First-principles data

[rev-vdW-DF2] hydroxylated rutile SnO2(110), with 4.7 terminal OH and 4.7 bridging OH per nm², ordered monolayer of the aminosilane C10H17NSi (O-H* + R-SiMe2(NMe2) → O-SiMe2R* + HNMe2, R = phenyl), 3.11 molecules per nm², 2 per cell (remark: sensitive to the slab's thickness): mean number of bonds to the surface = 1 per molecule, mean bond length from the molecule's Si to the surface's O = 1.71 Å
[HSE06 hybrid DFT] HfSiO4 [I41/amd], Al on Si's site next to La on Hf's site, charge -1, spin 1/2, about C1 symmetry, nucleus: O with 1 Al at 1.75 Å and 2 Hf at 2.05 to 2.80 Å, with the most spin: net p spin on the atom (in its PAW sphere) = 0.593 electrons
[binary-encounter-Bethe (BEB) theory on G0W0 levels//ωB97X-D3(BJ)] gaseous PtMe3(OH), name: hydroxotrimethylplatinum (remark: not checked against measurements): total electron-impact ionization cross section at 10 eV = 0.182 Å², total electron-impact ionization cross section at 12 eV = 1.05 Å², total electron-impact ionization cross section at 15 eV = 3.12 Å², total electron-impact ionization cross section at 20 eV = 7.53 Å², total electron-impact ionization cross section at 30 eV = 13.5 Å², total electron-impact ionization cross section at 50 eV = 18.3 Å²
[r2SCAN+rVV10] α-cristobalite SiO2(101) surface with 4.9 single silanol groups per nm², band of the antisymmetric C-H stretch of CH3 bonded to Si (6 modes per cell) at the reacting site before the step O-SiMe3* + MgCp2 → O-Mg(C5H5)* + Si(C5H5)Me3 (earlier: SiMe3(NMe2) binds at O-H and loses NMe2 as HNMe2), 1.6 nm² cell (remark: such values missed their lab check in r2SCAN+rVV10): harmonic wavenumber (intensity-weighted mean) = 3094 cm-1, anharmonic wavenumber (Morse estimate) = 2968 cm-1, harmonic wavenumber with D in place of H = 2288 cm-1
[r2SCAN meta-GGA] Mo3Al intermetallic [#223], Cr3Si-type structure, in tension along [111], other stresses relaxed (remark: not checked against measurements): engineering tensile strain at the peak stress = 22.5 %
[r2SCAN+rVV10//rev-vdW-DF2] SiH3CH3* → CH3* + SiH3* on C54-TiSi2(111) (Si-terminated) with 17.6 Ti/nm² preadsorbed, 1.36 nm² cell (remark: the same calculation in rev-vdW-DF2 missed its lab check on clean surfaces' barriers; the program warned about an electronic state; an adsorbed state may be short-lived; it may split as it lands; the barrier may be far too high, as the path may not begin at the reactant's lowest pose; the path may rise further; only an estimate, as no saddle converged; further bonds break past the saddle): activation barrier from the adsorbed reactant = 1.81 eV
[r2SCAN meta-GGA] In-Ga-O in the amorphous phase (In:Ga at. ratio 2:1), In atom (bonded to 6 O; 3.89 Å from the defect) at an O vacancy (charge +2; the missing O was bonded to 4 In; nearest metals In at 1.8 Å, In at 2.3 Å, In at 2.5 Å, In at 2.8 Å and Ga at 3.5 Å) (remark: such values missed their lab check, which had only other elements; a learned potential made the glass; includes a lasting rearrangement of the glass): quadrupole coupling C_Q of ¹¹⁵In = 188 MHz, field-gradient asymmetry η = 0.67
[rev-vdW-DF2] hydrogen-terminated silicon (100)-(2×1) with one hydrogen atom at each end of every dimer, band of the umbrella of CH3 bonded to O (3 modes per cell) at the reacting site after the step Si-H* + Hf(OMe)4 → Si-Hf(OMe)3* + MeOH, 1.2 nm² cell (remark: the product may have lower forms): harmonic wavenumber (intensity-weighted mean) = 1427 cm-1